Ti2PdPtCu2In2 (space group P-4m2) / r²SCAN / mean Bader charge (Ti) 1.44 e / mean Bader charge (Pd) -1.18 e / mean Bader charge (Pt) -1.62 e / mean Bader charge (Cu) -0.37 e / mean Bader charge (In) 0.32 e
NiRu2Pt (space group Pmm2, no. 25) / r²SCAN / mean Bader charge (Ni) 0.20 e / mean Bader charge (Ru) 0.14 e / mean Bader charge (Pt) -0.48 e
Y2Nb3Si4 (space group P21/c) / r²SCAN / mean Bader charge (Y) 1.56 e / mean Bader charge (Nb) 0.75 e / mean Bader charge (Si) -1.34 e
Ca7Pd3 (space group P63mc, no. 186) / r²SCAN / mean Bader charge (Ca) 1.10 e / mean Bader charge (Pd) -2.55 e